Ti2VIn (P4/mmm) by DFT (r2SCAN) -> imaginary part of the interband dielectric function at 0.5 eV 38, imaginary part of the interband dielectric function at 0.75 eV 32, imaginary part of the interband dielectric function at 1 eV 30, imaginary part of the interband dielectric function at 1.25 eV 25, imaginary part of the interband dielectric function at 1.5 eV 20, imaginary part of the interband dielectric function at 2 eV 20
La3Pt7Ag2 (R-3m) by DFT (r2SCAN) -> imaginary part of the interband dielectric function at 0.5 eV 77, imaginary part of the interband dielectric function at 0.75 eV 55, imaginary part of the interband dielectric function at 1 eV 42, imaginary part of the interband dielectric function at 1.25 eV 29, imaginary part of the interband dielectric function at 1.5 eV 28, imaginary part of the interband dielectric function at 2 eV 25
Gd₃Ni₂ (C2/m) by DFT (r2SCAN) -> imaginary part of the interband dielectric function at 3 eV 12, imaginary part of the interband dielectric function at 5 eV 5.4
CaMg₂Zn₁₀ (Fmmm) by DFT (r2SCAN) -> imaginary part of the interband dielectric function at 3 eV 10, imaginary part of the interband dielectric function at 5 eV 2.9
Ga₃PtSr₂ (Fmmm) by DFT (r2SCAN) -> imaginary part of the interband dielectric function at 0.5 eV 91, imaginary part of the interband dielectric function at 0.75 eV 44, imaginary part of the interband dielectric function at 1 eV 22, imaginary part of the interband dielectric function at 1.25 eV 19, imaginary part of the interband dielectric function at 1.5 eV 21, imaginary part of the interband dielectric function at 2 eV 7.7
Zr2Rh3Ir3 (Pmmm) by DFT (r2SCAN) -> imaginary part of the interband dielectric function at 0.5 eV 30, imaginary part of the interband dielectric function at 0.75 eV 37, imaginary part of the interband dielectric function at 1 eV 51, imaginary part of the interband dielectric function at 1.25 eV 46, imaginary part of the interband dielectric function at 1.5 eV 32, imaginary part of the interband dielectric function at 2 eV 22
CuGe₄Y₂ (Amm2) by DFT (r2SCAN) -> imaginary part of the interband dielectric function at 0.5 eV 51, imaginary part of the interband dielectric function at 0.75 eV 37, imaginary part of the interband dielectric function at 1 eV 28, imaginary part of the interband dielectric function at 1.25 eV 29, imaginary part of the interband dielectric function at 1.5 eV 28, imaginary part of the interband dielectric function at 2 eV 22
Be₁₃La (Fm3̄c) by DFT (r2SCAN) -> imaginary part of the interband dielectric function at 3 eV 14, imaginary part of the interband dielectric function at 5 eV 8.7